intermetallic Co5Al3 in P3m1, trigonal (on the lattice of Cu5Al3) was studied in HISS, where its density of states N(E) averaged over approximately EF ± 0.2 eV equals 0.212 states/eV per atom, its electron spin polarization in an energy window around EF equals 16.02 % and its maximum local spin moment equals 2.370 Bohr magnetons.
NaRuO3 in R-3m was studied in r2SCAN meta-GGA, where its density of states N(E) averaged over approximately EF ± 0.2 eV equals 0.506 states/eV per atom.
Within WC, the silver nickel vanadium sulfide AgNi2VS4 in P-42m, tetragonal (+2% biaxial strain in the (001) plane) (remark: doubtful: the average over energy may be far from the value at the Fermi level itself, and can even change the other way) is found to have a density of states N(E) averaged over approximately EF ± 0.2 eV of 0.751 states/eV per atom.
intermetallic BaIrIn2 in Cmcm, orthorhombic (at 3 GPa) was studied in r2SCAN meta-GGA, where its density of states N(E) averaged over approximately EF ± 0.2 eV equals 0.423 states/eV per atom.
Within DFT-LDA, Ti2Zr2CN3 in R3m, rhombohedral (-1.2% uniaxial strain along [0001]) is found to have a density of states N(E) averaged over approximately EF ± 0.2 eV of 0.352 states/eV per atom.
Within r2SCAN+rVV10, the manganese germanide Mn5Ge in P-62m, hexagonal is found to have a density of states N(E) averaged over approximately EF ± 0.2 eV of 0.740 states/eV per atom.
Within HSE06 hybrid DFT, the hafnium aluminum phosphide Hf3AlP in Cmcm, orthorhombic is found to have a density of states N(E) averaged over approximately EF ± 0.2 eV of 0.507 states/eV per atom.
Within DFT (PBEsol), MgTiNi4 in F-43m is found to have a density of states N(E) averaged over approximately EF ± 0.2 eV of 0.714 states/eV per atom, a G_VRH of 83.79 GPa, a polycrystalline Young's modulus (Hill) of 216.6 GPa, an elastic tensor component C11 of 256.0 GPa, an elastic tensor component C12 of 132.7 GPa and an elastic tensor component C44 of 102.9 GPa.